Simulation summary

Compound; Symmetry; Case; Theory; Remark; Spin density integrated over the atom's Voronoi cell [electrons]; PAW-sphere p spin population of the atom [electrons]; Atomic d spin population ρ_d (PAW sphere) [electrons]
HfZrO4; Pc; C on O's site next to a vacancy of O, polar orthorhombic phase, Hf and Zr in alternate (001) planes, charge +1, spin 1/2, on the O site with 2 Hf and 2 Zr at a mean 2.19 Å and the O site with 2 Hf and 2 Zr at a mean 2.19 Å, about C1 symmetry, nucleus: Hf with 7 O at 2.03 to 2.26 Å, 4.45 Å from the atom with the most spin; HSE; this charge is never the stable one; 0.006; 0.001; 0.006